DFT results

gas-phase reaction Sb(NMe2)3 + H2O → Sb(NMe2)2(OH) + HNMe2 | ωB97M(2)//PBE0-D3(BJ) (remark: not checked against measurements) | ΔrH(298 K): -26.2 kJ mol⁻¹
cubic AlNi in Pm-3m, Nb incorporated on the Ni sublattice | DFT (r2SCAN) | defect relaxation volume (216-site supercell): 12.5 Å3 | separation between the defect atom and its nearest Al neighbour: 2.60 angstrom | Bader charge of the Nb defect atom: -1.20 e
gas-phase reaction Al(N(CH3)2)(C2H5)2 → AlH(N(CH3)2)(C2H5) + C2H4 | r2SCAN-D4//PBE0-D3(BJ) (remark: the same calculation in ωB97M-V missed its lab check on main-group barriers) | activation enthalpy at 298 K (one step): 142.1 kJ mol⁻¹
the gas-phase dissociative electron attachment e⁻ + Ni(CO)(CNMe) → Ni(CO)⁻ + CNMe, CNMe: methyl isocyanide | ωB97M-V//ωB97X-D3(BJ) (remark: not checked against measurements) | 0 K thermochemical threshold energy: 1.52 eV
polar o-Hf0.5Zr0.5O2 with 6.25% of the cations replaced by C, stress-free, one quasi-random Hf15Zr15C2O64 cell, uniform polarization reversal with oxygen crossing the cation planes, through Pbcm | DFT-LDA (remark: not checked against measurements) | transition-state energy for polarization switching, relative to the initial polar state: 219.1 meV per formula unit | total energy change on polarization reversal with the dopant configuration frozen: -1.7 meV per formula unit | spontaneous polarisation along c, taken as half the switched charge: 71.8 μC/cm2
methylated silica glass (SiCOH) with three Si atoms for every two methyl groups (simulation cell Si27C18O45H54), reaction Si-O + HBr → Si-Br + H-O of one molecule with one Si-O bond, at one 1.64 Å bond picked for a low product, with the attacked Si bonded to 3 O and 1 C, and the leaving O to 2 Si at an angle of 134° to the bond, in the product | r2SCAN+rVV10 (remark: the glass is a bond-switching model) | interatomic distance from the attacked Si center to the leaving-group O: 4.09 angstrom | separation between the Si under attack and the incoming molecule's Br: 2.26 angstrom | interatomic distance between the reacting molecule's Br and the migrating H: 2.67 angstrom | interatomic distance between the departing O and the migrating H: 0.97 angstrom
gas-phase reaction GeH3Et → GeH2 + C2H6 | transition-state theory on ωB97M(2)//PBE0-D3(BJ) (remark: not checked against measurements) | log10 of the high-pressure-limit rate constant in s⁻¹ at 200 °C: -14.4 | log10 of the high-pressure-limit rate constant in s⁻¹ at 300 °C: -9.5 | log10 of the high-pressure-limit rate constant in s⁻¹ at 400 °C: -6.0
Si-terminated ZrSi2(021) with one Zr atom 4.3 Å below the surface replaced by Al, axes c < a < b | rev-vdW-DF2 | height h of Al above the top atoms of the bare surface: -4.29 angstrom | distance of Al from the ideal lattice position: 0.35 angstrom | shortest Al–Si distance: 2.57 angstrom | net charge on aluminum (Bader partitioning): 1.59 e | maximum displacement of the host atoms: 0.09 angstrom
cadmium-doped tetragonal ZrO2 (space group P42/nmc) with Cd on 3.12% of its cation sites and compensating vacancies on 1.56% of its O sites, stress-free, one quasi-random Zr31CdO63 cell | r2SCAN+rVV10 | CN_eff(Cd): 6.3 | mean bond length of cadmium atoms: 2.298 angstrom | CN_eff(Zr): 6.7 | mean bond length of zirconium atoms: 2.154 angstrom | CN_eff(O): 3.4 | mean bond length of oxygen atoms: 2.157 angstrom
gas-phase reaction In(OiPr)3 + H2O → In(OH)(OiPr)2 + iPrOH | transition-state theory on ωB97M-V//PBE0-D3(BJ) (remark: not checked against measurements; the saddle lies below the separated products; the reactants first form a complex; the barrier from the reactants' complex may be much higher) | decadic logarithm of the rate per molecule (s⁻¹) at T = 400 °C with 100 Pa of the co-reactant: 6.4
Au in Fm-3m, in shear on (111) along [11-2], other stresses relaxed | DFT (PBEsol) (remark: not checked against measurements; so low a stress is rough, and there may be a later peak) | critical engineering shear strain at the stress peak: 10.5 %
Si(111), with one H on each top Si atom, etch step (*Si)SiHCl2 → *SiH + SiCl2(g) (SiCl2 leaving), 1.15 nm² cell | HSE06-D3(BJ)//r2SCAN+rVV10 with a ωB97M-V cluster correction (remark: r2SCAN+rVV10 missed its lab check on desorption) | energy of reaction to form the isolated products: 1.84 eV | desorption energy E_des of the volatile product: 0.39 eV
a-In–Ga–Zn–O with cation ratio In:Ga:Zn = 2:1:2, Zn atom (bonded to 5 O at 1.95 to 2.36 Å), defect-free, quenched sample 3 | LAK on r2SCAN geometries (remark: such values missed their lab check; a learned potential made the glass; the sign means little, as η is near 1) | ⁶⁷Zn C_Q: 21.0 MHz
Al(CH3)Cl* → AlCl* + CH3* on Al-terminated γ-TiAl(110) | rev-vdW-DF2 (remark: this method puts whole depositions too far uphill) | ΔrE for separately adsorbed species: 0.39 eV
gas-phase reaction Ta(NtBu)(NH2)3 → Ta(NtBu)(NH2)2 + NH2 | a collision-limit estimate on CCSD(T)//PBE0-D3(BJ) (remark: not checked against measurements) | common logarithm of an upper bound on the high-pressure-limit rate constant in s⁻¹ at 200 °C: -27.7 | common logarithm of an upper bound on the high-pressure-limit rate constant in s⁻¹ at 300 °C: -19.7 | common logarithm of an upper bound on the high-pressure-limit rate constant in s⁻¹ at 400 °C: -14.0
Mo2 cluster on Pt(111), lowest form found, unreacted with the surface | r2SCAN+rVV10 (remark: this method missed its lab check; the program warned about an electronic state) | Eb = [n E_adatom/slab − E_cluster/slab − (n − 1) E_slab]/n: 0.15 eV | energy required to detach a single atom from the cluster onto the bare surface as an isolated adatom: 0.29 eV | excess energy per atom relative to the bulk metal: 1.34 eV | E_bind per atom, free-atom reference (positive = stable): 4.65 eV
F-doped silicon oxide (SiOF) with 7 at.% F (amorphous Si36F8O68 model), one H2O molecule, at one cell's bottleneck, in a ring of 7 Si and 7 O atoms, centred 2.08 Å from the nearest atom of the undisturbed glass, closest contact H to O 2.17 Å | r2SCAN on r2SCAN+rVV10 geometries (remark: not checked against measurements; the glass is a bond-switching model; one of the path's saddles is unconfirmed, so the barrier may be too low) | activation energy for permeation, from the gas phase to the top of the easiest path through the glass: 0.19 eV | diffusion barrier (highest point on the lowest-barrier path through the glass, relative to the lowest-energy site): 0.58 eV
a-Si3N4 with 4.3 NH2/nm² and 4.3 NH/nm², HfCl4 adsorbed on a full inhibitor layer of acetic acid (bound by AcOH + NH2* → C2H3O2* + NH3; 4.3 per nm²), 1.16 nm² cell | transition-state theory on rev-vdW-DF2//r2SCAN+rVV10 (remark: not checked against measurements; one patch of a glass that a learned potential made; the slab has a lower form; with estimated vibrations) | Arrhenius activation energy of molecular desorption at 250 °C: 1.54 eV | log10 of the molecular desorption rate constant in s⁻¹ at 150 °C: -0.3 | log10 of the molecular desorption rate constant in s⁻¹ at 250 °C: 3.2 | log10 of the molecular desorption rate constant in s⁻¹ at 350 °C: 5.5
amorphous In-Ga-Zn oxide (In:Ga:Zn = 1:1:2), O atom (bonded to 1 In and 3 Zn; 3.35 Å from the defect) at an O vacancy holding two H (charge 0; as two H on metals; the missing O was bonded to 1 In, 1 Ga and 2 Zn; nearest metals In at 1.9 Å, Zn at 2.4 Å, Zn at 2.4 Å, Ga at 2.7 Å and Zn at 3.4 Å) | DFT (r2SCAN) (remark: such values missed their lab check; a learned potential made the glass; includes a lasting rearrangement of the glass) | ¹⁷O quadrupolar coupling constant C_Q: -3.34 MHz | η (EFG): 0.59
reaction tmeda* → CH3N(CH3)CH2CHN(CH3)CH3* + H* on Ni/Si-terminated NiSi(010) (axes b < a < c), tmeda: tetramethylethylenediamine | RPBE//rev-vdW-DF2 (remark: the reactant is unbound in this method, so this means little) | activation energy (Ea) relative to the adsorbed reactant state: 0.90 eV
amorphous InGaZnO4 of low density (4.75 g/cm³), Zn atom (bonded to 4 O; to 3 O without the defect; 3.29 Å from the defect) at an O vacancy (charge +2; the missing O was bonded to 1 In and 2 Ga; nearest metals In at 2.5 Å, Ga at 2.6 Å, Ga at 2.8 Å, Zn at 3.3 Å and Zn at 3.3 Å) | HSE06 on r2SCAN geometries (remark: such values missed their lab check; a learned potential made the glass) | ⁶⁷Zn C_Q: 43.7 MHz
hydroxylated (0001) surface of α-Al2O3 at a bridging OH coverage of 15.3 nm⁻², band of the antisymmetric C-H stretch of CH3 bonded to O (5 modes per cell) at the reacting site after the step O-H* + Hf(OMe)4 → O-Hf(OMe)3* + MeOH, 1.4 nm² cell | r2SCAN+rVV10 (remark: the product may have lower forms) | ⟨d⟩ of the stretching bonds: 1.098 angstrom | longitudinal interatomic force constant (Cartesian IFC) of the bond: 28.1 eV/Å²
clean ruthenium (0001) surface, reaction [C2F3O2]* + Ru(EtCp)2 → EtCp* + [C2F3O2]Ru(EtCp)* (Ru(EtCp)2 = bis(ethylcyclopentadienyl)ruthenium) at a full inhibitor layer of CF3COOH (bound by CF3COOH → C2O2F3* + ½ H2; 6.3 per nm²), less one molecule per cell,, 1.57 nm² cell | r2SCAN+rVV10 (remark: not checked against measurements; from a constrained structure, not a true saddle) | transition-state energy relative to the separated reactants: 4.27 eV | barrier height measured from the adsorbed state: 5.21 eV
single molybdenum atom on the (110) face of iridium | transition-state theory on PBEsol (remark: the same calculation in r2SCAN+rVV10 missed its lab check on barriers) | hopping rate per path in the easiest direction at 25 °C: 0.0044 s⁻¹ | hopping rate per path in the easiest direction at 100 °C: 3.8 s⁻¹ | hopping rate per path in the easiest direction at 250 °C: 8200 s⁻¹ | hopping rate per path in the easiest direction at 400 °C: 580000 s⁻¹